Computed values

Q: What does DFT-PBEsol give for HfW₂CrN₂ in P4mm, no. 99 (fixed TiW₂CrN₂ cell)?
A: The DOS within ~0.2 eV of EF is 0.302 states/eV per atom.

Q: What does Stillinger-Weber (force field) give for CdZn3Se4 in P-4m2?
A: The stiffness matrix element C44 is 30.13 GPa, the isotropic Poisson ratio (VRH) is 0.298, the aggregate compressional wave velocity VP is 4.298 km s⁻¹, the polycrystalline shear wave velocity is 2.304 km s⁻¹ and the Debye temperature derived from elastic moduli is 265.8 K.

Task: estimate the DFT (LDA) result for MoSn2S2Se4 in P3m1 (at 3 GPa).
Answer: V/N 20.4 Å³/atom

Q: What does hybrid DFT (HSE06) give for Mo₂WCo₃AlGe₂ in Pm, no. 6 (remark: doubtful: it includes the strain energy of another functional's geometry)?
A: The E_form is 0.18 eV atom⁻¹.